At the r2SCAN level, AgCd₂InS₄ (space group I4̄2m) (-1.5% biaxial strain in the (001) plane) shows a theoretical smallest direct gap of 1.165 eV.
According to LDA, Cd₅ZnTeS₃Se₂ (space group Cm) (remark: doubtful: it includes the strain energy of another functional's geometry) has an energy of mixing from Cd5ZnS4Se2 and Cd5ZnTe4Se2 in the Cm structure of 22.15 meV/atom.
At the PBEsol level, ZrPtGa (space group P6₃/mmc) shows a lowest optical phonon at the zone centre (negative if imaginary) of 59.68 cm⁻¹.
At the r2SCAN level, Cu₂HgSnSTe₃ (space group Cm) shows a shortest distance from Te to its first shell of neighbours of 2.580 Å and a longest distance from Te to its first shell of neighbours of 2.839 Å.